When the reaction Al(CH3)3* → Al(CH3)2* + CH3* on Al-terminated γ-TiAl(110) precovered with 4.4 N(CH3)2 per nm² (1.37 nm² cell) is calculated with harmonic transition-state theory on RPBE//rev-vdW-DF2 (remark: an adsorbed state may be short-lived; it may split as it lands; the saddle has no imaginary mode on a rigid slab; the layer rearranges into a higher form than its reference, and a lower one may exist; the reactant is unbound in this method, so this means little), the log₁₀ of the forward rate constant k$_f$ (s⁻¹) at 200 °C is -18.1, the log₁₀ of the forward rate constant k$_f$ (s⁻¹) at 300 °C is -13.4 and the log₁₀ of the forward rate constant k$_f$ (s⁻¹) at 400 °C is -10.0.
When vacancy-assisted Na migration in Al (aluminum) [Fm-3m] (on Al's site, paired with a vacancy of Al) is calculated with RPBE on r²SCAN geometries (remark: the same calculation in r2SCAN missed its lab check on differences between solutes), the activation energy of diffusion with equilibrium vacancies is 1.04 eV and the Q at fixed vacancy concentration is 0.49 eV.
We ran r2SCAN on a Ga atom (bonded to 4 O; to 5 O without the defect; 2.25 Å from the defect) at an O vacancy (charge 0; the missing O was bonded to 3 Ga; nearest metals Ga at 1.4 Å, Ga at 1.8 Å, Ga at 2.2 Å, Ga at 2.8 Å and Ga at 3.0 Å) in Ga$_2$O$_3$ (amorphous) (remark: not checked against measurements; a learned potential made the glass; with the core hole its sign may differ) and found that its initial-state gallium 1s core-electron binding energy minus its mean value in the film without defects is 0.49 eV and its defect-induced initial-state shift in the Ga 1s binding energy of the same atom is 0.49 eV.
When an F atom (bonded to Ta; F-Ta 1.84 Å) of intact adsorbed TaF5 on SiO$_2$ (amorphous, 4.1 surface OH per nm²) (coverage 0.69 per nm²) is calculated with PBEsol ΔSCF on r²SCAN+rVV10 geometries (remark: not checked against measurements; one small patch, and a learned potential made the glass; the surface is metastable, as it has a lower form), the core-level F 1s binding-energy shift relative to F bonded to Ta in gaseous TaF$_5$, a mean over 5 such atoms is -1.07 eV.
When the reaction W-O + HCl → W-Cl + H-O of one molecule with one W-O bond in amorphous phase of WO$_3$ (at one 1.69 Å bond picked as typical, with the attacked W bonded to 5 O, and the leaving O to 1 W) is calculated with PBE0-D3(BJ) on r²SCAN+rVV10 geometries (remark: the same calculation in r2SCAN+rVV10 missed its lab check on reaction energies; a learned potential made the glass; its cells are open ones, with large voids; the search is unsure in glasses with a metal; the attacked bond doesn't fully break), the energy of the product minus that of the free molecule plus the empty glass is 0.02 eV.
When the Ga-Hf pair ($\mathrm{Ga_{Al}}$–$\mathrm{Hf_{Al}}$) in AlN (aluminum nitride) (charge -1) is calculated with r2SCAN (remark: such values missed their lab check, which had only other elements), the Al 2p core-electron binding energy shift ΔCEBE referenced to defect-free bulk (initial-state model, mean of 2 atoms at a distance of 2.7 Å from the defect centre) is -0.42 eV, the Al 2p core-electron binding energy shift ΔCEBE referenced to defect-free bulk (initial-state model, mean of 2 atoms at a distance of 2.9 Å from the defect centre) is -0.70 eV, the Al 2p core-electron binding energy shift ΔCEBE referenced to defect-free bulk (initial-state model, mean of 2 atoms at a distance of 3.4 Å from the defect centre) is -0.35 eV, the initial-state Al 2p core-level binding energy shift relative to the pristine crystal for an atom 3.7 Å from the defect center is -0.59 eV and the initial-state Al 2p core-level binding energy shift relative to the pristine crystal for an atom 3.9 Å from the defect center is -0.59 eV.
When the C-H pair ($\mathrm{C_{i}}$–$\mathrm{H_{i}}$) in cubic diamond (carbon) (charge 0, Cs symmetry, local vibrational mode: the 3rd highest of 7, a bend or wag of H across its bond to C) is calculated with HSE06 at r²SCAN's lattice, the harmonic vibrational frequency is 1824 cm⁻¹.
When the band of the rock of CH3 bonded to Si (the 3rd highest in wavenumber of 3 such; one mode per cell) at the reacting site after the step SiMe3Cl → SiMe3* + Cl* on bare TiN(100) (1.2 nm² cell) is calculated with rev-vdW-DF2 (remark: not checked against measurements; the product may have lower forms), the I$_{IR}$ per cell (E ⊥ surface) is 0.0 km/mol.
When Ce-doped orthorhombic Pbcn HfO$_2$ with 12.5% of cation sites doped (clamped to the polar phase's (001) plane at -2% biaxial strain, in its own lowest orientation, one quasi-random Hf28Ce4O64 cell) is calculated with r²SCAN+rVV10, the effective coordination number of Ce is 6.1, the mean interatomic distance from Ce to its bonded neighbors is 2.255 angstrom, the effective coordination number of Hf is 5.8, the mean interatomic distance from Hf to its bonded neighbors is 2.080 angstrom, the effective coordination number of O is 2.9 and the mean interatomic distance from O to its bonded neighbors is 2.094 angstrom.
We ran HSE06 on r²SCAN geometries on a Ga atom (bonded to 4 O; 3.00 Å from the defect) at an O vacancy with one H 3.2 Å away (charge -1; as H on metal; the missing O was bonded to 3 Ga; the metals nearest to the vacant site are Ga at 1.6 Å, In at 1.8 Å, Ga at 2.1 Å, Ga at 3.1 Å and Ga at 3.4 Å) in amorphous InGaO_x (In/Ga = 1/5) (remark: such values missed their lab check; a learned potential made the glass; metals trap two of the electrons, and in HSE06 such forms are almost never as stable as charge +1) and found that its ⁷¹Ga NMR quadrupolar coupling parameter C_Q is -20.5 MHz.
We ran r2SCAN on Cl GB diffusion, Σ5 (001) twist boundary in fcc Rh (remark: this method missed its lab check; may depend on the cell's width) and found that its ΔE of the Cl interstitial or interstitialcy vs. the most stable Cl configuration there is 1.08 eV.
We ran RPBE-D3//r²SCAN+rVV10 on Hf(NMe2)4 adsorbed on fluorinated anatase TiO2(001), with 4.7 terminal F per nm² (coverage 0.78 per nm², reacted: split into HfC6H18N3 (on F, O and Ti) and C2H6N (on Ti), 1 Hf-N bond opened) (remark: not checked against measurements; the real surface's reconstruction is left out; other products may be lower) and found that its reactive adsorption energy E$_{ads}$ vs. gas-phase adsorbate (more negative = stronger binding) is -2.18 eV.